Calculated properties

| formula | space group | case | functional | remark | result |
|---|---|---|---|---|---|
| monoclinic ZrO2 | P21/c | Nb on Zr's site next to a vacancy of Zr | PBE0 | v_Zr can rearrange into a lower defect | association energy for Nb_{Zr}[1+] + V_{Zr}[4-] ⇌ (Nb_{Zr}–V_{Zr})[3-] (positive if bound) 1.20 eV; association energy for Nb_{Zr}[0] + V_{Zr}[4-] ⇌ (Nb_{Zr}–V_{Zr})[4-] (positive if bound) 0.33 eV |
| Mg3 N4 W1 | Pmn2_1 | Pr at the Mg position, on the 2a site, fractional coordinates 0, 0.16, 0 | r2SCAN with HSE06 band edges | - | N_unpaired (excluding 4f, q = +1) 0.00; N_unpaired (excluding 4f, q = 0) 1; N_unpaired (excluding 4f, q = -1) 0.00 |
| B4 Mg1 (101) surface | Pnma | 2 B termination above B, from the bulk band edges | HSE06 hybrid DFT | - | ionisation energy 3.55 eV |
| Al2 O7 Si2 | C2/c | Al vacancy | r2SCAN with HSE06 band edges | - | ZPL of the conduction-band-to-defect transition (initial charge state -2) 3.63 eV; Franck-Condon shift dFC for capture of an electron by a center of charge -2 1.57 eV; mean phonon energy Eph for capture of an electron by the -2 charge state 86 meV; lower limit of the Huang-Rhys parameter for electron capture at q = -2 18.2; configuration-coordinate crossing-point barrier for electron capture by the -2 charge state 0.68 eV; vertical emission energy for radiative electron capture by the -2 state 2.06 eV |
| Cu1 K2 O12 P4 (010) surface | Cc | 2 O termination above 2 P, from the bulk band edges | r2SCAN meta-GGA | - | ionisation energy 8.13 eV |
| AlTi3N4 | Pm-3m | (110) surface, ending in half a plane of Ti2N2 over AlTiN2 | r2SCAN meta-GGA | - | outward relaxation of surface Ti atoms relative to the slab center -0.25 Å; outward relaxation of surface N atoms relative to the slab center -0.12 Å |
| zincblende GaSb | - | interstitial C (C_{i}) diffusion, charge state 0 | RPA+ on HSE06's orbitals | - | three-dimensional diffusion barrier 0.41 eV |
| Co7 Ni1 Si16 | Fm-3m | Co_Ni + Ni_Co antisite pair, charge: 0 | r2SCAN meta-GGA | - | formation energy of a pair of neighbouring anti-site defects 0.00 eV |
| As1 Be2 Ge2 P3 (100) surface | C2 | half a layer of P termination above BeGe, from the bulk band edges | r2SCAN meta-GGA | - | CBM depth below vacuum 4.57 eV |
| BaSi2O2N2 | Pbcn | Si vacancy | HSE06 hybrid DFT | - | (2-/4-) CTL above the VBM 3.10 eV; (2-/4-) CTL below the CBM 1.33 eV |
| shimazakiite-4O (Ca2B2O5) | - | (001) face, O termination above Ca, from the bulk band edges | r2SCAN meta-GGA | - | CBM depth below vacuum 0.89 eV |
| Ca2 Se4 Si1 | Pnma | Si vacancy, growth conditions most conducive to defect formation | r2SCAN+rVV10 with HSE06 band edges | further charges may be stable | defect formation energy E^f for a mid-gap Fermi level 2.81 eV |